At the HSE level, the neutral O vacancy in Ga$_2$BeO$_4$ (Pnma) shows a total magnetic moment change ΔM upon vacancy formation of 0.00 Bohr magnetons.

According to r2SCAN+rVV10, Pb$_2$AgBa$_2$AsTe$_3$ (P$\bar{6}$m2) has a V/N of 33.9 Å³ per atom.

According to r2SCAN+rVV10, MoNbTe$_3$I (C2/m) has a V/N of 27.4 Å³ per atom.

At the HSE06 with spin-orbit coupling where it matters, over all directions level, Nd4O5Te (P-3m1) (remark: without spin-orbit coupling) shows a CBM effective mass of 0.65 m_e.

At the HSE level, In$_4$SbAsP$_2$ (I$\bar{4}$2m) shows a computed direct gap E$_g$^dir of 0.67 eV and a computed electronic band gap E$_g$ with SOC included of 0.53 eV.

At the r²SCAN level, a (112)-oriented surface of AlNaGeO$_4$ (I$\bar{4}$) shows a surface energy γ of 1.36 J/m^2.

At the PBEsol ΔSCF level, LuGdSiO$_5$ (P2$_1$/c) shows a Ce³⁺ Stokes shift of 0.49 eV.

According to r²SCAN, a (101)-oriented surface of SnGe$_2$ (I4$_1$/amd) has an electron work function of 4.75 eV.

According to r²SCAN, Sn$_2$Be$_2$AsP$_3$ (C2) has a formation energy E$_f$ of the most favorable swap defect between two different elements of 1.03 eV.

At the DD-RSH-CAM with spin-orbit coupling level, chalcopyrite copper aluminum disulfide (I$\bar{4}$2d) shows a computed energy by which the lowest direct gap exceeds the band gap with the DD-RSH-CAM functional of 0.00 eV.

At the r2SCAN+rVV10 level, KLuO2 (P63/mmc) shows a computed band gap of 4.29 eV.

At the r2SCAN+rVV10 level, AlCaC (R$\bar{3}$m) shows a V/N of 16.7 Å³ per atom.

At the r²SCAN level, GaTaAs (I4/mmm) shows a V/N of 16.8 Å³ per atom.

According to HSE, NaGaPO$_4$F (C2/c) has a computed direct gap E$_g$^dir of 6.33 eV.

At the HSE level, TiNi$_7$Y$_7$LiF$_{40}$ (P1) shows a theoretical density of 3.89 g/cm^3 and an energy above the convex hull of competing phases of 54 meV/atom.

According to r²SCAN, a (111)-oriented surface of half-Heusler NiMgSb (spin-unpolarized) has a surface energy γ of 1.09 J/m^2.